| Compound | Space group | System | Method | Remark | Specific surface energy [J m-2] | experiment |
|---|---|---|---|---|---|---|
| lutetium gold germanide (LuAuGe) | P63mc, No. 186 | (11-20) facet, film 4.3 angstroms in thickness | PET-OMat-S (machine-learned potential) | - | 1.09 | - |
| copper oxide (CuO) | P42/mmc, No. 131 | (101) facet, film 5.0 angstroms in thickness | BLYP | doubtful: it includes the strain energy of another functional's geometry | 0.23 | - |
| HfGeO4 | Cmmm, No. 65 | (100) facet, film 9.7 angstroms in thickness | DFT (PBE) | doubtful: it includes the strain energy of another functional's geometry | 0.95 | - |
| L21 VCo2Sn | - | (110) facet, film 6.4 angstroms in thickness | DFT (PBE) | - | 1.59 | - |
| ordered NaBr0.5Cl0.5 | P4/mmm, No. 123 | (110) facet, film 8.7 angstroms in thickness | PET-OMAD-S (machine-learned potential) | - | 0.15 | - |
| chalcopyrite ZnSnAs2 | - | (110) facet, film 6.2 angstroms in thickness | DFT (r2SCAN) | - | 0.70 | - |
| sodium niobium selenide (NaNbSe2) | P63/mmc, No. 194 | (11-20) facet, film 3.5 angstroms in thickness | PET-OMAD-S+D3(BJ) (machine-learned potential) | - | 1.31 | - |
| intermetallic Fe2CoNi | Pmmm, No. 47 | (110) facet, film 4.0 angstroms in thickness | EAM (force field) | doubtful: the cell's symmetry or starting geometry may have kept it from a lower structure | 1.65 | - |
| rock-salt MgO | - | (001) facet, film 12.6 angstroms in thickness | PBE+D3(BJ) | - | 1.38 | surface energy 1.2 J/m² ((001) face, extrapolated to 0 K, cleavage or contact angle) |
| HInO2 | Pmn21, No. 31 | (100) facet, film 10.0 angstroms in thickness | PBE+D3 | doubtful: it includes the strain energy of another functional's geometry | 1.29 | - |
| Ga2AlP3 | I-4m2 | (100) surface, 5.8 Å film | PET-MAD-S 1.6+D3(BJ) (machine-learned potential) | - | 1.13 | - |
| ordered Hf0.5Zr0.5O2 | Pmmn, No. 59 | (100) facet, film 7.2 angstroms in thickness | MACE-MPA-0 (machine-learned potential) | - | 0.87 | - |